Computed values

According to rVV10, C8H18N2O4 (C2/m) (at 4 GPa) (remark: without LO-TO splitting) has a highest zone-center phonon of 3095 cm⁻¹.